Simulation summary

DFT-PBEsol run on Sr2LaRh4Sb3 (space group C222), Co substituting for Rh (site 1 of 3), 1 in 12 finished: substitution energy E_sub = 0.90 eV
hybrid DFT (HSE06) run on ZrTaC2 (space group R-3m), Ti substituting for Zr, 1 in 8 finished: substitution energy E_sub = 0.28 eV